Computed values

- Ba2N2Zn (I4/mmm, tetragonal): DFT-HSE06 electron complexity factor (HSE06) 2.7, HSE06 electron DOS mass 1.23 m0, m_e* (HSE06, lightest direction) 0.36 m0, m_e* (HSE06, heaviest direction) 1.06 m0, minimum vertical separation between the two lowest conduction bands near the CBM (HSE06) 1.34 eV, assured N_v*K* for electrons (HSE06) 2.7
- bulk Janus 2H-MoSSe: a calculation of masses (PBEsol's bands fitted to HSE06's, with spin-orbit coupling) electron complexity factor (HSE06) 5.3, HSE06 electron DOS mass 1.85 m0, m_e* (HSE06, lightest direction) 0.59 m0, m_e* (HSE06, heaviest direction) 0.62 m0, minimum vertical separation between the two lowest conduction bands near the CBM (HSE06) 0.03 eV, assured N_v*K* for electrons (HSE06) 5.0
- RaBaZnN2 (P4/nmm): DFT-HSE06 electron complexity factor (HSE06) 2.9, HSE06 electron DOS mass 1.61 m0, m_e* (HSE06, lightest direction) 0.43 m0, m_e* (HSE06, heaviest direction) 1.37 m0, minimum vertical separation between the two lowest conduction bands near the CBM (HSE06) 0.00 eV, assured N_v*K* for electrons (HSE06) 2.9